Simulation summary

| Formula | Symmetry | Method | Average distance from Li to its 8 nearest neighbors [Å] |
|---|---|---|---|
| PbAuLiTe2 | P2/c, monoclinic | r2SCAN | 3.094 |